DFT results

compound & space group & system & method & remark & result \\
\hline
Sn6GeSi3 & R3m & - & DFT (r2SCAN) & doubtful: the k-mesh, or the interpolation on it, may be too coarse & density of states within about 0.2 eV of the Fermi level 0.090 states/eV per atom \\
NiCo3Rh8Mo4 & Cm & (010) in-plane biaxial strain of +2%, no out-of-plane cell relaxation & DFT (r2SCAN) & doubtful & energy relative to the unstrained cell 19.35 meV/atom; mean in-plane stress, positive in tension 10.92 GPa \\
NbTiSr2O6 & I4/m & - & DFT (r2SCAN) & - & density of states within about 0.2 eV of the Fermi level 0.219 states/eV per atom \\
Cu2HgPbSe2Te2 & C2 & - & MACE-MPA-0 (machine-learned potential) & - & lowest optical phonon at the zone centre (negative if imaginary) 32.72 cm⁻¹ \\
Hg3K2FrSb2 & R-3m & - & PET-MAD-S 1.6 (machine-learned potential) & without LO-TO splitting & highest zone-center phonon 132 cm⁻¹ \\
MnTbSb2 & P4/nmm & +1.2% equibiaxial strain in (001) & hybrid DFT (HSE06) & - & density of states within about 0.2 eV of the Fermi level 0.359 states/eV per atom; spin polarisation near the Fermi level 27.99 %; largest spin moment on one atom 6.160 μB \\
SnH3Cl & Cmc21 & - & rVV10 & doubtful & hole mass (harmonic mean over directions) 1.466 m_e \\
Sn2MgBaO6 & R3 & - & hybrid DFT (HSE06) & - & volume 13.2 Å³ per atom \\